Simulation summary

[SevenNet-0 (machine-learned potential)] TaNbMoMn [F-43m] (remark: without LO-TO splitting): highest zone-center phonon frequency = 154 cm-1
[MACE-MPA-0 (machine-learned potential)] Hf2Ni4ZnIn [P-3m1] (remark: without LO-TO splitting): highest zone-center phonon frequency = 234 cm-1
[GGA-PBEsol] tetragonal Cs2GeF2Cl4 [No. 139] (remark: without LO-TO splitting): highest zone-center phonon frequency = 572 cm-1
[SevenNet-0 (machine-learned potential)] tetragonal Rb2RuCl5Br [No. 107] (remark: without LO-TO splitting): highest zone-center phonon frequency = 296 cm-1
[GGA-PBEsol] orthorhombic V11Co intermetallic [No. 71] (remark: without LO-TO splitting): highest zone-center phonon frequency = 306 cm-1
[PET-MAD-S 1.6 (machine-learned potential)] tetragonal magnesium lanthanum palladium silicide MgLaPdSi2 [No. 119] (remark: without LO-TO splitting): highest zone-center phonon frequency = 386 cm-1
[PET-OMat-S (machine-learned potential)] Rh3Ga [Pm-3m] (remark: without LO-TO splitting): highest zone-center phonon frequency = 218 cm-1
[optB88-vdW] monoclinic HfSbSe4 [No. 12] (remark: without LO-TO splitting): highest zone-center phonon frequency = 211 cm-1